Q: What does r²SCAN give for GaAlAs2 (P-4m2) at a substitutional O doping level of 1.4×10²¹/cm³ (6.25% of As positions) (ordered alloy, periodic array of neutral dopants, at the undoped r2SCAN lattice, site symmetry mm2, no spin-orbit coupling) (remark: not checked against measurements; another form is close in energy, and other methods may prefer it; the conduction band edge is ill-defined)?
A: The shift on doping of the fourth-lowest level into which the conduction band edge splits (majority spin) is 0.610 eV and the spectral weight of the fourth-lowest level into which the conduction band edge splits (majority spin) is 21 %.

Task: estimate the HSE06 on r2SCAN geometries result for Ge (Fd-3m) with O on 1.56% of the Ge sites (6.8×10²⁰ cm⁻³) (periodic array of neutral dopants, at the undoped r2SCAN lattice, site symmetry mm2, no spin-orbit coupling, conduction band edge taken at L) (remark: not checked against measurements; another form is close in energy, and other methods may prefer it).
Answer: shift on doping of the fourth-lowest level into which the conduction band edge splits 0.190 eV and weight in the spectral function of the fourth-lowest split conduction-band-edge level 28 %

Task: estimate the HSE06 on r2SCAN geometries result for InAlP2 (P-4m2) at a substitutional C doping level of 1.4×10²¹/cm³ (12.5% of In positions) (ordered (non-random) alloy, ordered array of neutral dopants, undoped-host r2SCAN cell, site point group Cs, SOC off) (remark: not checked against measurements; another form is close in energy, and other methods may prefer it).
Answer: shift on doping of the fourth-lowest level into which the conduction band edge splits (minority spin) 1.186 eV and spectral weight of the fourth-lowest level into which the conduction band edge splits (minority spin) 7 %